Computed values

A sheet of InS was studied in GGA-PBE, where its calculated energy band gap equals 2.01 eV. A sheet of PtPI was studied in GGA-PBEsol, where its calculated energy band gap equals 0.58 eV. defect chalcopyrite Ga2HgSe4 (+1.5% uniaxial strain along [001], other dimensions held) was studied in GGA-PBE, where its calculated energy band gap equals 1.04 eV. Experiment gives unstrained Ga2HgSe4 (I-4) a band gap of 1.95 eV (single crystal, photoelectric measurements). hexagonal GaInBi2O6 [P-6m2] (at 3 GPa) was studied in HSE06@PBE, where its calculated energy band gap equals 2.30 eV. A sheet of Mo2S3Se was studied in MS2, where its calculated energy band gap equals 1.60 eV. 2H-SiC [P63mc] (started as wurtzite) was studied in GGA-PBE, where its calculated energy band gap equals 2.28 eV. Measurements on it find a band gap of 3.2 eV (2H). Within HSEsol, cubic BiCl3 [Pm-3m] (+2% biaxial strain in the (001) plane) is found to have a calculated energy band gap of 1.62 eV. Within GGA-PBEsol, rock-salt HfC [Fm-3m] (+2% biaxial strain in the (001) plane, other dimensions held) is found to have a calculated energy band gap of 0.00 eV.